Simulation summary

Crystal & Symmetry & Theory & ΔEf [eV/atom] \\
\hline
Th4GeAs3 & #221 & r²SCAN & -1.45 \\